Computed values

With PET-OMat-S (machine-learned potential), we obtain for a (11-20)-oriented surface of Ga3PAsSb (space group P3m1, #156) (thickness t = 6.1 Å) a γ_surf of 0.51 J/m^2.
Calculations on a (10-10)-oriented surface of CoAl (space group P63/mmc, #194) (thickness t = 4.6 Å) with PBEsol (remark: doubtful: the cells may differ in a second way, such as a distortion that only some of them made, so their differences needn't come from the stated change) yield a γ_surf of 1.49 J/m^2.
With GFN1-xTB (tight binding), we obtain for substitutional Pb on the Cd site (Pb_Cd) in LiCdC12 (space group P6/mmm, #191) (1 out of 4) an electronic density of states near the Fermi level (within about 0.4 eV) of 0.191 states/eV per atom.
Calculations on a neutral O vacancy (site 8 of 9) in LaYO3 (space group P3m1) (45-atom cell) with HSE06@PBE yield a calculated largest Eg near the Fermi energy of 4.026 eV and a calculated energy gap between occupied and unoccupied states of 1.280 eV.
Calculations on a (11-20)-oriented surface of FePd (space group R-3m, #166) (thickness t = 8.0 Å) with PBEsol yield a γ_surf of 2.03 J/m^2.
With PBE+D3(BJ), we obtain for a two-dimensional structure of BiSbTe3 (space group R3m, #160) (N = 3 layers) (remark: doubtful) an electron affinity of 4.35 eV.
With PBEsol, we obtain for a neutral Ti vacancy (V_Ti) in rutile TiO2 (space group P42/mnm, #136) (24-atom simulation cell, O-rich chemical potentials) (remark: doubtful: the run may have ended in a false, metastable or unconverged electronic or spin state) a formation energy E_f of 5.80 eV.
Calculations on a (11-20)-oriented surface of hexagonal MoP (thickness t = 11.2 Å) with PBE yield a work function of 4.54 eV.
Calculations on a neutral Cl vacancy (V_Cl) (site 2 of 3) in CrCl3 (space group P3212, #153) (supercell size: 24 atoms) with rev-vdW-DF2 yield a mean outward displacement of first-shell atoms from the defect site of 0.083 Å and a largest host-atom relaxation distance of 0.172 Å.
Calculations on a (0001)-oriented surface of hexagonal NbSi2 (thickness t = 4.4 Å) with PBEsol yield an electronic density of states near the Fermi level (within about 0.2 eV) of 0.561 states/eV per atom.
Calculations on Ni2GaBi (space group Pmn21) with LDA (remark: doubtful: the k-mesh, or the interpolation on it, may be too coarse) yield an electronic density of states near the Fermi level (within about 0.2 eV) of 0.600 states/eV per atom.
Calculations on CoPtGeSi (space group Pmc21) with PET-OMat-S (machine-learned potential) yield a G_VRH of 65.92 GPa, a Young's modulus E in the Hill approximation of 174.2 GPa, a VRH Poisson's ratio of 0.321, a polycrystalline longitudinal sound velocity of 4.918 km s⁻¹, a shear sound speed (polycrystalline) of 2.525 km s⁻¹ and a θD from elastic constants of 347.4 K.
Calculations on Ga5AlSb4As2 (space group C2, #5) with PBE yield a ΔE_mix vs. C222 Ga5AlSb6 and C222 Ga5AlAs6 of 13.17 meV per atom.
With PBE, we obtain for a sheet of PbIBr a calculated band gap of 2.35 eV.
Calculations on a (100)-oriented surface of AgCuS (space group Cmcm, #63) (thickness t = 7.8 Å) with LDA yield an electron affinity of 4.35 eV.
Calculations on ordered AgInSe0.5S1.5 (space group C2, #5) with SevenNet-0 (machine-learned potential) yield a shear sound speed (polycrystalline) of 1.529 km s⁻¹ and a θD from elastic constants of 173.1 K.